Calculated properties

1. amorphous In-Ga-Zn oxide (In:Ga:Zn = 2:1:3), 12 Ga atoms, defect-free, quenched sample 1: LAK on r²SCAN geometries (remark: such values missed their lab check; a learned potential made the glass) average absolute nuclear quadrupole coupling constant C_Q of ⁷¹Ga across all sites 15.1 MHz, mean absolute value of C_Q (eQV_zz/h) for ⁷¹Ga in the 6 GaO4 units 13.3 MHz, mean absolute value of C_Q (eQV_zz/h) for ⁷¹Ga in the 6 GaO5 units 16.9 MHz
2. amorphous In-Ga oxide (In:Ga = 1:1), O atom (bonded to 3 In and 1 Ga; to 4 In and 1 Ga without the defect; 2.62 Å from the defect) at an O vacancy holding one H (charge +1; as H on metal; the missing O was bonded to 4 In; nearest metals In at 2.2 Å, In at 2.3 Å, In at 2.4 Å, In at 2.5 Å and In at 3.7 Å): r²SCAN (remark: such values missed their lab check; a learned potential made the glass) ¹⁷O NMR quadrupolar coupling parameter C_Q 4.26 MHz, electric-field-gradient (EFG) asymmetry η 0.52
3. Si* + MoO$_{2}$Cl$_{2}$* → SiCl* + MoO$_{2}$Cl* on Si-terminated tetragonal MoSi$_{2}$(112): harmonic transition-state theory on r²SCAN+rVV10//rev-vdW-DF2 (remark: the same calculation in rev-vdW-DF2 missed its lab check on barriers; the surface itself rearranges) lg(k$_{f}$/s⁻¹) at 200 °C, site-normalised, unit coverages 6.9, lg(k$_{f}$/s⁻¹) at 300 °C, site-normalised, unit coverages 7.9, lg(k$_{f}$/s⁻¹) at 400 °C, site-normalised, unit coverages 8.7, common logarithm of the rate constant of the back reaction in s⁻¹ per site, at 300 °C and unit coverages 1.2
4. MoF$_{3}$* → MoF$_{2}$* + F* on Mo(111): harmonic transition-state theory on rev-vdW-DF2 (remark: this method missed its lab check on barriers) log10(k$_{1}$/s⁻¹), forward step, T = 200 °C 11.0, log10(k$_{1}$/s⁻¹), forward step, T = 300 °C 11.3, log10(k$_{1}$/s⁻¹), forward step, T = 400 °C 11.5, common logarithm of the rate constant of the back reaction in s⁻¹ per site, at 300 °C and unit coverages 10.8
5. (10$\bar{1}$0)-cut slab of B4 (wurtzite, P63mc) ZnO with 6 cationic layers and vacuum on both sides, 2×1 lateral supercell (A = 34 Å²), top and bottom surfaces each carrying 5 H$_{2}$O: LDA on r²SCAN+rVV10 geometries (remark: the same calculation in r2SCAN+rVV10 missed its lab check) surface energy σ (mean of both faces, relative to the crystal and free H2O at 0 K) -2.0 J m⁻², reaction energy per H$_{2}$O taken up by the bare film (negative if exothermic) -1.310 eV
6. surface-bound SiBr$_{2}$CH$_{3}$ on (210)-oriented HfSi (silicon termination, axial lengths b < c < a): rev-vdW-DF2 d$_{min}$(Si–Hf), adsorbate Si to surface Hf 2.62 Å, d$_{min}$(Br–Hf), adsorbate Br to surface Hf 2.75 Å, r(C–H) within the adsorbate 1.10 Å, r(C–Si) within the adsorbate 1.89 Å, d$_{max}$(Si-Br) within the adsorbate 2.51 Å
7. bare Ru(0001) slab, reaction AlMe2(OiPr) → AlMe(OiPr)* + Me* (AlMe2(OiPr) = isopropoxodimethylaluminium) at a full inhibitor layer of aniline (bound by aniline → C6H6N* + ½ H2; 1.9 per nm²), less one molecule per cell,, surface cell area 1.57 nm²: rev-vdW-DF2//r²SCAN+rVV10 (remark: not checked against measurements) ΔE$_{rxn}$ (separated reactants → adsorbed products) -2.22 eV
8. gas-phase dissociative ionization e⁻ + AlMe(NCO) → Al(NCO) + CH3⁺ + 2 e⁻: PBE0-D3(BJ)//ωB97X-D3(BJ) (remark: not checked against measurements) thermochemical threshold E$_{th}$(0 K) 11.62 eV
9. amorphous form of InGaZnO$_{4}$, O atom (bonded to 2 In and 2 Zn at 2.00 to 2.18 Å), pristine, quenched model 7: r²SCAN with semicore states (remark: such values missed their lab check; a learned potential made the glass; the sign means little, as η is near 1) ¹⁷O NMR quadrupolar coupling parameter C_Q 3.47 MHz
10. unsupported ($\bar{1}$01) nanosheet comprising 8 cationic layers of m-ZrO$_{2}$ (P21/c), top and bottom surfaces each with 1 × (3 O exchanged for 2 N) per 35 Å² cell: r²SCAN+rVV10 (remark: not checked against measurements) cation-plane spacing d(1–2), numbered from the outermost plane, mean of top and bottom 1.612 Å, cation-plane spacing d(2–3), numbered from the outermost plane, mean of top and bottom 1.930 Å, cation-plane spacing d(3–4), numbered from the outermost plane, mean of top and bottom 2.072 Å, cation-plane spacing d(4–5), numbered from the outermost plane, mean of top and bottom 1.975 Å
11. the gas-phase dissociation SiF3(OAc) → SiF3 + OAc: PBE0-D3(BJ)//ωB97X-D3(BJ) (remark: not checked against measurements) dissociation energy at 0 K 5.07 eV
12. bare W(110), reaction HfCl4 → HfCl3* + Cl* at a full inhibitor layer of trimethylamine (bound by NMe3 → C3H8N* + ½ H2; 3.4 per nm²), less one molecule per cell,, 1.48 nm² cell: optB88-vdW//r²SCAN+rVV10 (remark: not checked against measurements; the inhibitors move aside, over an unknown barrier) apparent barrier (transition state vs. separated reactants) -1.49 eV, ΔE‡ shift of the TS level by the inhibitor (inhibited − uninhibited, best site on each) 0.95 eV, ΔE$_{rxn}$ (separated reactants → adsorbed products) -1.47 eV
13. an isolated pair of neutral Ne and Ga atoms, lowest electronic state found, relative to the separate atoms: scalar-relativistic Hartree-Fock (remark: not checked against measurements) energy relative to the separated atoms at R = 0.45 Å 844.3 eV, energy relative to the separated atoms at R = 0.5 Å 619.5 eV, energy relative to the separated atoms at R = 0.6 Å 355.2 eV, energy relative to the separated atoms at R = 0.7 Å 219.2 eV, energy relative to the separated atoms at R = 0.8 Å 136.3 eV, energy relative to the separated atoms at R = 0.9 Å 82.47 eV
14. a 2-atom Cu cluster on Si(100)-(2×1), with one H on each dimer atom, lowest form found, unreacted with the surface: rev-vdW-DF2 (remark: the same calculation in r2SCAN+rVV10 missed its lab check) excess energy per atom relative to the bulk metal 1.41 eV, average energy per atom needed to remove all atoms of the cluster from the surface to vacuum as free atoms 2.19 eV
15. isolated Ag⁰–Ba⁰ atom pair, lowest-energy state found, zero impact parameter, as a function of c.m. collision energy: scalar-relativistic Hartree-Fock (remark: not checked against measurements) turning-point distance for a collision energy of 1 eV 2.506 Å, turning-point distance for a collision energy of 3 eV 2.223 Å, turning-point distance for a collision energy of 10 eV 1.855 Å, turning-point distance for a collision energy of 30 eV 1.545 Å, turning-point distance for a collision energy of 100 eV 1.242 Å, turning-point distance for a collision energy of 300 eV 0.994 Å
16. α-cristobalite SiO2(101) with 4.9 single silanols per nm², band of the Mo-O stretch of O bonded to Mo (one mode per cell) at the reacting site after the step O-H* + MoOCl4 → O-MoOCl3* + HCl, 1.6 nm² cell: rev-vdW-DF2 (remark: such values missed their lab check in r2SCAN+rVV10; the product may have lower forms) band position (harmonic approximation) 1019 cm-1
17. CH$_{2}$(ads) → CH(ads) + H(ads) on Si-terminated NbSi$_{2}$(10$\bar{1}$2): RPBE//rev-vdW-DF2 transition-state energy relative to the adsorbed reactant 0.60 eV
18. amorphous In-Ga oxide (In:Ga = 2:1), Ga atom (bonded to 5 O; 2.84 Å from the defect) at interstitial H (charge -1; as a hydroxyl; nearest metals In at 2.4 Å, In at 2.5 Å, In at 2.6 Å, Ga at 2.8 Å and In at 3.1 Å): LAK on r²SCAN geometries (remark: such values missed their lab check; a learned potential made the glass; the structure isn't a minimum in HSE06; it may ionize in a larger cell; metals trap two of the electrons, and in HSE06 such forms are almost never as stable as charge +1) ⁷¹Ga NMR quadrupolar coupling parameter C_Q 8.0 MHz
19. gas-phase reaction Hf(MeCp)Me3 → Hf(MeCp)Me2 + Me: PBE0-D3(BJ) Hf-L bond length in the reactant (L = leaving ligand, bound through C) 2.216 Å, total bond order to the leaving ligand (Wiberg-Mayer analysis) 0.84, relaxed stretching force constant of the bond being broken 186 N/m, atoms-in-molecules (AIM) charge on the leaving ligand in the reactant -0.58 e, electronic dissociation energy to unrelaxed fragments 383 kJ/mol
20. the gas-phase ion-pair formation e⁻ + GeH3(OiPr) → GeH3⁻ + OiPr⁺ (rearranged) + e⁻: ωB97M-V//ωB97X-D3(BJ) (remark: not checked against measurements) thermochemical threshold E$_{th}$(0 K) 7.63 eV
21. the aqueous cleavage of the Si-O bond of Si(OSiH3)(OH)2-OSiH3 (a cluster model of SiO2) by HCl, 3 further explicit waters, etchant at 1 mol/L, its parts already together, associative path: PBE0-D3(BJ)/SMD//B3LYP-D4 (remark: this method missed its lab check; the change with temperature is unreliable) log10(k$_{Eyring}$/s⁻¹) per bond at 80 °C with 1 mol/L pre-associated etchant -2.4
22. amorphous ternary oxide containing indium and zinc in a mole ratio of 1 to 2, Zn atom (neighbours O at 1.92, 1.94, 2.06 and 2.09 Å; H at 1.94 Å; nearest metal Zn at 2.71 Å; 1.94 Å from the defect) at interstitial H (charge 0; as H on metal; nearest metals Zn at 1.8 Å, Zn at 1.8 Å, Zn at 1.9 Å, Zn at 2.8 Å and In at 3.2 Å): r²SCAN (remark: a learned potential made the glass; this form is never the stable one in HSE06) s-projected atomic spin population (PAW sphere) -0.004 electrons, p-orbital spin population in the atom's PAW sphere 0.000 electrons, spin-up minus spin-down d occupation in the atom's PAW sphere 0.024 electrons
23. amorphous 1:1:4 indium-gallium-zinc oxide, O atom (bonded to 1 In, 1 Ga and 1 Zn; to 1 In, 1 Ga and 2 Zn without the defect; 2.87 Å from the defect) at an O vacancy holding two H (charge +2; as one H on metal and a hydroxyl; the missing O was bonded to 1 In and 3 Zn; nearest metals Zn at 1.9 Å, Zn at 2.0 Å, Zn at 2.4 Å, In at 2.6 Å and Ga at 3.1 Å): HSE06 on r²SCAN geometries (remark: such values missed their lab check; a learned potential made the glass) ¹⁷O NMR quadrupolar coupling parameter C_Q 4.49 MHz
24. AuAl (P2$_{1}$/m, monoclinic), $\mathrm{Va_{Al}}$ defect, angle between the a and c axes of 92°: r²SCAN (remark: this method missed its lab check on diffusion in compounds; the path runs obliquely to this direction) migration barrier across (100) 0.89 eV, diffusion activation energy Q (formation plus migration) across (100), stoichiometric, 300 °C 1.68 eV, migration barrier across (001) 0.89 eV, diffusion activation energy Q (formation plus migration) across (001), stoichiometric, 300 °C 1.68 eV